Computed values

[rVV10] VZr3Se5Te3 (P3m1), on the lattice of VPt3Se5Te3: mean distance to the closest neighbouring atom = 2.682 Å, ⟨d_NN⟩ (Zr site, 6-fold coordination) = 2.742 Å
[DFT-r2SCAN] Ba2LaAcO4Cl2 (Amm2): theoretical E_g (direct) = 3.708 eV
[DD-RSH-CAM] Li2CdSiS2Se2 (Pm, #6): theoretical electronic band gap = 3.53 eV
[GLLB-SC] Cd2Be2SeTe3 (P3m1, #156): conduction-band effective mass = 0.17 m_e
[DFT-r2SCAN] CoPd3Sn4 intermetallic (P-3m1, #164): crystallographic density D_x = 9.209 g/cm3, mean distance to the closest neighbouring atom = 2.656 Å, unit-cell edge length a = 4.036 Å, unit-cell parameter c = 10.90 Å, ⟨d_NN⟩ (Pd site, 8-fold coordination) = 2.739 Å
[GFN1-xTB (tight binding)] indium gallium aluminum phosphide (In4Ga2AlP7) (R3m, #160): V/N = 24.3 Å3/atom
[MS1] barium tin hafnium oxide (BaSnHf2O6) (Fm-3m, #225): conduction-band effective mass = 0.36 m_e
[PET-OMat-S (machine-learned potential)] CeRhIn intermetallic (P-62m, #189), -1.5% (0001) biaxial strain: strain energy E_s = 3.415 meV/atom, ⟨σ_∥⟩ (tension positive) = -1.570 GPa
[rev-vdW-DF2] gallium bismuth selenide (Ga2Bi2Se5) (P-3m1, #164): electronic density of states near the Fermi level (within about 0.2 eV) = 0.231 states/eV per atom
[rVV10] C9H7N3OSe (P-1, #2): frequency of the lowest Γ-point optical mode (negative values denote imaginary frequencies) = 50.44 cm^-1
[DFT-r2SCAN] tantalum aluminum germanide (TaAlGe) (I4mm, #107), lattice fixed to that of WAlGe: electronic density of states near the Fermi level (within about 0.2 eV) = 0.701 states/eV per atom, average band velocity magnitude at E_F = 4.002 10⁵ m/s
[PBEsol+DMFT] RhNi4 intermetallic (I4/mmm, #139): theoretical electronic band gap = 0.00 eV
[rVV10] SnPAs2 (R3m): theoretical electronic band gap = 0.00 eV
[rev-vdW-DF2] ordered Si0.75Ge0.25O2 (I-42m, #121): V/N = 11.0 Å3/atom
[DFT-r2SCAN] ZrCrPt6 intermetallic (P4/mmm, #123), lattice fixed to that of VCrPt6: electronic density of states near the Fermi level (within about 0.2 eV) = 0.819 states/eV per atom, near-E_F spin polarization = 39.78 %, largest on-site spin moment = 3.365 μ_B
[DFT-HSE06] Sr2CuF8 (C2/m), on the lattice of Ca2CuF8: magnetic moment = 0.09 Bohr magnetons per atom